DFT results

Q: What does r²SCAN+rVV10 give for the etch step *Pd + *Br → PdBr(g) (the Pd is an adatom, and takes Br from the terrace) on Pd(111) with 1.0 Br per nm² on its terrace (1.05 nm² cell) (remark: r2SCAN+rVV10's magnetism here may be an artefact)?
A: The Pd-Br separation at the saddle point (bond formed in the reaction) is 3.39 angstrom, the Pd–Br separation at the saddle point (shortest of 3 bonds broken in the reaction) is 2.55 angstrom, the length of the longest of 3 scissile Pd-Br bonds in the transition-state geometry is 2.61 angstrom and the lower bound on the imaginary frequency of the first-order saddle point is 41 cm⁻¹.